Calculated properties

[scalar-relativistic r2SCAN] an isolated pair of neutral Zn and Nb atoms, lowest electronic state found, the interaction energy over the bare nuclei's repulsion (remark: not checked against measurements): screening function (2.2 Å apart) = 2.71e-05, screening function (2.4 Å apart) = -4.29e-05, screening function (2.6 Å apart) = -8.03e-05
[LDA on r2SCAN+rVV10 geometries] a free-standing (011) film of 3 cation layers cut from polar orthorhombic (Pca21) HfO2, polar axis c, bare, faces named by its polarization as cut (remark: not checked against measurements): energy of the crystal that it was cut from relative to the bulk monoclinic (P21/c) phase = 48.6 meV per cation
[RPBE//rev-vdW-DF2] SiHN(C(CH3)(NCH3))(CH3)* → Me-amd* + SiH* on the Ru(10-11) surface, Me-amd: N,N'-dimethylacetamidinate (remark: not checked against measurements): reaction energy (each species adsorbed separately) = -0.62 eV
[rev-vdW-DF2//r2SCAN+rVV10] a-SiO2 (4.1 OH/nm²), reaction O-H* + MoCl5 → O-MoCl4* + HCl at a full inhibitor layer of butanoic acid (bound by nPrCOOH + OH* → C4H7O2* + H2O; 3.4 per nm²), surface cell area 1.45 nm² (remark: not checked against measurements; one patch of a glass that a learned potential made; the slab has a lower form): reaction energy (from the separated reactants to the adsorbed products) = 1.34 eV
[LAK on r2SCAN geometries] non-crystalline In–Ga–Zn oxide with [In]:[Ga]:[Zn] = 3:1:2, O atom (bonded to 1 In, 1 Ga and 2 Zn at 1.84 to 2.13 Å), pristine structure from quench run 2 (remark: such values missed their lab check; a learned potential made the glass): quadrupole coupling C_Q of ¹⁷O = -2.22 MHz
[HSE06-D3(BJ)//r2SCAN+rVV10] clean (10-10) surface of GaN, reaction Hf(NMe2)4 → Hf(NMe2)3* + NMe2* (dissociative adsorption), 0.99 nm² supercell (remark: not checked against measurements): adsorption energy before reaction (negative if bound) = -4.99 eV, reaction energy (from the separated reactants to the product, at the best site found) = -5.07 eV
[r2SCAN with HSE06 band edges] ferroelectric LiNbO3, interstitial Ta (remark: a lower state may be missing; the guest may have taken a host atom's site; a further charge may be stable): highest stable charge = 5 e
[a collision-limit estimate on CCSD(T)//PBE0-D3(BJ) with Lindemann falloff] gas-phase reaction WO2Cl → WOCl + O (remark: not checked against measurements): log10 of an upper bound on the rate constant in s⁻¹ (300 °C, in 100 Pa of N2) = -47.8